DFT results

tetragonal YOF (space group P4/nmm) by r²SCAN → highest polar LO phonon frequency 607 1/cm
orthorhombic potassium sodium gallium phosphide (K2NaGaP2) (space group Ibam), holes by r²SCAN + SOC → S (600 K, doping 1e+18 cm⁻³) 767 μV/K, S (600 K, doping 1e+19 cm⁻³) 569 μV/K, S (600 K, doping 1e+20 cm⁻³) 371 μV/K, S (600 K, doping 1e+21 cm⁻³) 177 μV/K